When a Mo atom (bonded to 2 O and 2 Cl, and to O of the surface) of intact adsorbed MoO2Cl2 on clean wurtzite ZnO(10-10) (coverage 0.75 per nm²) is calculated with PBEsol ΔSCF on r²SCAN+rVV10 geometries (remark: its lab check passed, but had no case like this; partly dissociated, with a bond stretched by over 18%; its calibration, in a metal, may not carry over; at best metastable, as a reacted form is lower; less sure, as electrons probably drifted into a level that the hole pulls down; functionals disagree widely; less sure for a transition metal in a compound), the Mo 3d5/2 core-level binding energy (CLBE, from the surface's pre-adsorption vacuum level, aligned to one measured peak) is 237.03 eV.
When interstitial H near the interface of pseudomorphic Ge on Si(001) (7.3 Å into the Ge from interface 1, bonded to 2 Ge at charge +1, bonded to 1 Ge at charge -1) is calculated with TASK (remark: one site in one model; shallow levels aren't counted), the most stable charge state over the full Ge bandgap is -1 e.
We ran r²SCAN on As on Si's site next to interstitial N in diamond cubic Si (Fd-3m) (net spin 1 μB at charge +1 and 0 μB at charge 0) (remark: one charge is never the lowest (negative U); one charge would lose its carrier to a band; such barriers missed their lab check, and real ones can be far lower) and found that its classical hole-capture energy barrier from the crossing of the configuration-coordinate curves, initial charge 0 is 0.14 eV.
We ran HSE06-D3(BJ)//r²SCAN+rVV10 on the reaction B2H6(g) → BH3* + BH3(g) (dissociative adsorption; one BH3 stays on the Ga atom) at the two atoms of one dimer (bare Ge and bare Ga) on otherwise H-covered Ge(001)-2×1 (2.56 nm² cell) (remark: r2SCAN+rVV10 missed its lab check on barriers; the products lie above the transition state; the saddle covers only part of the step) and found that its activation energy from the adsorbed state is 0.52 eV, its TS energy vs. separated reactants is 0.07 eV and its ΔE‡_overall, largest rise from any state to a subsequent one, desorption step included is 1.10 eV.
We ran B3LYP-D4/C-PCM on the aqueous cleavage of the Si-Si bond of SiF3-SiH2PH2 (a cluster model of phosphorus-doped silicon) by F⁻ (3 further explicit waters, etchant at 1 mol/L, associative path) (remark: this method missed its lab check) and found that its rise in G at 25 °C evaluated between the same two points as the ωB97M-V barrier is 87.7 kJ mol⁻¹.
We ran r²SCAN on a Ge dangling bond (backed by three O) with P in place of the Ge near the interface of GeO2 on Ge(001) (3.6 Å into the amorphous GeO2 from interface 2) (remark: one site in one model; shallow levels aren't counted) and found that its most stable charge state over the full Ge bandgap is 0.00 e.
When an F atom (bonded to P; one of 3 alike) of gaseous phosphorus trifluoride (PF3) (isolated molecule) is calculated with CCSD(T) with a fixed core hole on r²SCAN+rVV10 geometries, the F 1s core-electron binding energy shift (ΔCEBE) relative to F bound to H in an isolated HF molecule is -0.17 eV.
When SiH3N(CH3)2* dissociation to SiH2N(CH3)2* and H* on the Ni/Si-terminated NiSi(111) surface at a preadsorbed Ni coverage of 7.8 nm⁻² (1.16 nm² cell) is calculated with harmonic transition-state theory on r²SCAN+rVV10//rev-vdW-DF2 (remark: the same calculation in rev-vdW-DF2 missed its lab check on clean surfaces' barriers; an adsorbed state may be short-lived; it may split as it lands; may be too fast, as any rise to the separated fragments isn't counted), the base-10 logarithm of the forward reaction rate constant in s⁻¹ at 200 °C is 13.0, the base-10 logarithm of the forward reaction rate constant in s⁻¹ at 300 °C is 13.1 and the base-10 logarithm of the forward reaction rate constant in s⁻¹ at 400 °C is 13.1.
We ran r²SCAN+rVV10 on rev-vdW-DF2 geometries on an ordered monolayer of the sulfonic acid C10H5F17O3S (R-SO3H → RSO3* + ½ H2, R = 1H,1H,2H,2H-perfluorodecyl) on (0001) face of bare ruthenium (2.27 molecules per nm², 1 per cell) (remark: not checked against measurements) and found that its reaction energy per molecule relative to the uncoated surface and gas-phase molecules (negative = favorable) is -2.66 eV and its surface work function prior to functionalisation is 5.16 eV.
We ran HSE06 on r²SCAN geometries on an In atom (bonded to 6 O; 3.34 Å from the defect) at interstitial H (charge -1; as H on metal; nearest metals Zn at 1.8 Å, In at 2.0 Å, In at 3.3 Å, In at 3.3 Å and In at 3.4 Å) in amorphous InZnO_x (In/Zn = 5/1) (remark: such values missed their lab check, which had only other elements; a learned potential made the glass; usually not the lowest form at this charge) and found that its ¹¹⁵In quadrupolar coupling constant C_Q is -342 MHz.
We ran ωB97X-D3(BJ) on an intermediate of the gas-phase ligand exchange MgCp2 + Al(CH3)3 → Mg(CH3)Cp + Al(CH3)2Cp (singlet, with both the old and the new bonds) and found that its molar entropy at 298 K and 1 bar referenced to the isolated reactants is -175.8 J/(mol K), its length of the additional Mg-C bond between the two reactants is 2.52 Å, its MBO(Mg–C) for the additional bond between reactants 1 and 2 is 0.28 and its Hirshfeld charge of the first reactant fragment is 0.09 e.
When Ni replacing Si at the C-core Frank partial of vacancy type in CSi (P63mc, no. 186) (4H polytype, Burgers vector 1/4[0001], line along ⟨11-20⟩, fault plane (0001), lowest core structure found, one defect per 12.3 Å of line) is calculated with HSE06 on r²SCAN geometries (remark: not checked against measurements; an electronic state is unsure), the thermodynamically stable defect charge state at the core, midgap Fermi level is 0.00 e, the lowest-formation-energy charge state in the bulk crystal, E_F at midgap is -1 e, the (+2/+1) transition level above the bulk valence band maximum for the defect at the dislocation core is 0.82 eV, the (+1/0) transition level above the bulk valence band maximum for the defect at the dislocation core is 1.09 eV, the +1/0 charge-state transition energy in the bulk crystal, away from the dislocation, referenced to the bulk valence band edge is 0.41 eV and the 0/-1 charge-state transition energy in the bulk crystal, away from the dislocation, referenced to the bulk valence band edge is 0.82 eV.
We ran r²SCAN+rVV10 on GaN(0001), with OH on three in four of the top Ga atoms and H2O on the rest, after adsorbing 3.8 HCl per nm² (1.05 nm² cell) (remark: a rebuilt layer, which a real surface needn't reach; the polar slab has an unscreened field; the starting surface has a lower form) and found that its mean net atomic charge (Bader) of added Cl with 1 Ga neighbors is -0.64 e.
When an SnS-type monolayer of Pb2SeTe (Pb and Se above, Pb and Te below) (in a form with the polar displacement turned along the zigzag axis, on the polar form's lattice) is calculated with r²SCAN (remark: not checked against measurements), the E_tot w.r.t. the polar form is 10.32 meV per 4-atom cell.
We ran HSE06-D3(BJ)//r²SCAN+rVV10 on the reaction HfI2* + F* + SiI4(g) → HfI3* + SiFI3(g) at the added Hf atom (originally bonded to 6 F) on HfF4(100) plus one HfF4 unit (1.52 nm² cell) (remark: not checked against measurements) and found that its energy of reaction for ligand uptake is -0.12 eV.
We ran rev-vdW-DF2 on an ordered monolayer of the carboxylic acid C12H24O2 (R-COOH → RCOO* + ½ H2, R = undecyl) on clean NiAl(110) surface (remark: this kind of calculation missed its lab check) and found that its more stable of the coverages 3.46 and 4.33 by energy per molecule is 4.33 molecules/nm².